Formula	Symmetry	Method	Total magnetic moment per atom [μB per atom]
Y5SbTe4	I4/m	r2SCAN+rVV10	0.00